Calculated properties

crystal  case  theory  remark  ⁸⁹Y isotropic hyperfine coupling constant [MHz]  A_dip(⁸⁹Y) (A∥ = A_iso + 2A_dip) [MHz]
bixbyite yttrium oxide  H_i, charge 0, spin 1/2, about C3 symmetry, nucleus: Y with 6 O at 2.25 to 2.33 Å, 4.2 Å from the atom with the most spin, mean of 3 alike  DD-PBE0 on HSE06 geometries  this charge is never the stable one; the isotropic part lacks core polarization  -0.33  -0.12
baddeleyite-type hafnium oxide  Y_Hf, charge +1, spin 1, about C1 symmetry, nucleus: Y with 7 O at 2.17 to 2.36 Å, part of the defect, 2.36 Å from the atom with the most spin  PBEsol on HSE06 geometries  a lower, rearranged state exists; the isotropic part lacks core polarization  -0.48  -0.82